Calculated properties

| crystal | symmetry | theory | ΔHf [eV atom⁻¹] |
|---|---|---|---|
| Fe₅CoRh₂ | No. 139 | r2SCAN | -0.20 |
| Ba₂UVS₆ | No. 225 | r2SCAN | -1.90 |
| WH₂Br₆ | No. 15 | r2SCAN+U+rVV10 | -0.41 |
| Gd₂UO₆ | No. 71 | r2SCAN | -3.67 |
| Ba₄Ag₂In | No. 166 | r2SCAN | -0.29 |
| Y₁₂Fe₃In₂ | No. 139 | r2SCAN | -0.15 |
| C₆H₂₄F₆N₂O₂Sn | No. 12 | r2SCAN+rVV10 | -0.82 |
| C₁₇H₁₅NO₂S | No. 2 | r2SCAN+rVV10 | -0.09 |